We ran GFN1-xTB (tight binding) on hexagonal close-packed Sn and found that its ΔE vs. the cubic diamond phase is -1186 meV atom⁻¹.